| Formula | Space group | Functional | Shear modulus G [GPa] | Young modulus [GPa] |
|---|---|---|---|---|
| VB2O4 | C2/c | r2SCAN+U+rVV10 | 134 | 331 |